DFT results

a free-standing (111) film of 6 cation layers cut from polar orthorhombic (Pca21) HfO2, polar axis c, 1×2 cell, with 2 × (OH⁻ added on the positive face and H⁺ added on the negative face), doped with 2 Y for Hf and 1 O vacancy per 90 Å² cell, dopants in the middle layers by r2SCAN+rVV10 (remark: not checked against measurements; sensitive to the arrangement of H; its sign can depend on which middle layer the dopants took) => E_vac offset change vs. undoped film (P+ face minus P− face) -0.43 eV
unsupported (111) nanosheet comprising 6 cationic layers of orthorhombic Pca21-Hf0.5Zr0.5O2, polar axis c, Hf and Zr in alternate planes, with 1 × (OH⁻ added on the positive face and H⁺ added on the negative face), doped with 1 Ge for Hf per 45 Å² cell, dopants in the outermost cation layer at the polarization's positive face by r2SCAN+rVV10 (remark: not checked against measurements; sensitive to the arrangement of H) => E_vac offset change vs. undoped film (P+ face minus P− face) 1.13 eV
unsupported (111) nanosheet comprising 6 cationic layers of orthorhombic Pca21-ZrO2, polar axis c, with 1 × (OH⁻ added on the positive face and H⁺ added on the negative face), doped with 1 Ge for Zr per 46 Å² cell, dopants in the middle layers by r2SCAN on r2SCAN+rVV10 geometries (remark: not checked against measurements; sensitive to the arrangement of H; its sign can depend on which middle layer the dopants took) => E_vac offset change vs. undoped film (P+ face minus P− face) 0.31 eV
a free-standing (001) film of 6 cation layers cut from monoclinic (P21/c) Hf0.5Zr0.5O2, Hf and Zr in alternate planes, 2×1 cell, bare, doped with 1 Ca for Hf and 1 O vacancy per 53 Å² cell, dopants in the middle layers by r2SCAN on r2SCAN+rVV10 geometries (remark: not checked against measurements; its sign can depend on which middle layer the dopants took) => ΔE_vac(doped) − ΔE_vac(undoped), both taken as the originally higher-E_vac face minus the originally lower one 0.36 eV
a free-standing (100) film of 6 cation layers cut from polar orthorhombic (Pca21) Hf0.5Zr0.5O2, polar axis c, Hf and Zr in alternate planes, 1×2 cell, bare, doped with 2 Sm for Hf and 1 O vacancy per 51 Å² cell, dopants in the middle layers by LDA on r2SCAN+rVV10 geometries (remark: not checked against measurements; the doped film is only metastable; includes a rearrangement of a face; its sign can depend on which middle layer the dopants took) => ΔE_vac(doped) − ΔE_vac(undoped), both taken as the originally higher-E_vac face minus the originally lower one -0.42 eV
a free-standing (-111) film of 6 cation layers cut from monoclinic (P21/c) HfO2, with 2 H2O taken up on each face, doped with 1 Si for Hf per 44 Å² cell, dopants in the outermost cation layer by PBEsol on r2SCAN+rVV10 geometries (remark: not checked against measurements; includes a lasting rearrangement of the host; sensitive to the arrangement of H) => doping-induced shift of the dopant-side vacuum level relative to the far-side vacuum level 0.80 eV
unsupported (111) nanosheet comprising 6 cationic layers of orthorhombic Pca21-HfO2, polar axis c, with 1 × (OH⁻ added on the positive face and H⁺ added on the negative face), doped with 2 Al for Hf and 1 O vacancy per 45 Å² cell, dopants in the outermost cation layer at the polarization's positive face by LDA on r2SCAN+rVV10 geometries (remark: not checked against measurements; includes a lasting rearrangement of the host; sensitive to the arrangement of H) => E_vac offset change vs. undoped film (P+ face minus P− face) 0.23 eV
unsupported (111) nanosheet comprising 6 cationic layers of orthorhombic Pca21-Hf0.5Zr0.5O2, polar axis c, Hf and Zr in alternate planes, with 1 × (OH⁻ added on the positive face and H⁺ added on the negative face), doped with 1 Si for Hf per 45 Å² cell, dopants in the middle layers by r2SCAN+rVV10 (remark: not checked against measurements; sensitive to the arrangement of H; its sign can depend on which middle layer the dopants took) => E_vac offset change vs. undoped film (P+ face minus P− face) 0.33 eV